Computed values

Within HSE06, Ga(Al)–Ti(Al) in wurtzite aluminium nitride (P63mc, No. 186) (charge 0, spin 1/2, about C1 symmetry, nucleus: N with 2 Al at 1.87 Å, 1 Ga at 1.93 Å and 1 Ti at 2.05 Å, 2.05 Å from the atom with the most spin) is found to have a ¹⁴N principal hyperfine coupling constant (smallest in magnitude) of -1.45 MHz, a principal component of A(¹⁴N) with the second-largest magnitude of -4.10 MHz, a largest-magnitude principal component of the nitrogen-14 hyperfine interaction of -4.56 MHz and a core-polarization correction to the ¹⁴N Fermi-contact hyperfine coupling of -0.04 MHz.
Within HSE06, Mg(B)–H(i) in h-boron nitride (at the measured lattice, charge -1, spin 1/2, about Cs symmetry, nucleus: N with 3 B at 1.44 to 1.49 Å, 4.17 Å from the atom with the most spin, mean of 2 alike) (remark: this charge is never the stable one) is found to have a ¹⁴N principal hyperfine coupling constant (smallest in magnitude) of 0.61 MHz, a principal component of A(¹⁴N) with the second-largest magnitude of 0.61 MHz, a largest-magnitude principal component of the nitrogen-14 hyperfine interaction of 1.03 MHz and a core-polarization correction to the ¹⁴N Fermi-contact hyperfine coupling of -0.02 MHz.
Within HSE06, N(O)–H(i) in A-lanthanum(III) oxide (charge -1, spin 1/2, on the O site with 6 La at a mean 2.73 Å, about C3v symmetry, nucleus: N with 1 H at 1.05 Å and 6 La at 2.67 to 2.83 Å, part of the defect, 1.05 Å from the atom with the most spin) (remark: this charge is never the stable one) is found to have a ¹⁴N principal hyperfine coupling constant (smallest in magnitude) of 0.75 MHz, a principal component of A(¹⁴N) with the second-largest magnitude of 0.75 MHz, a largest-magnitude principal component of the nitrogen-14 hyperfine interaction of 6.50 MHz and a core-polarization correction to the ¹⁴N Fermi-contact hyperfine coupling of -1.47 MHz.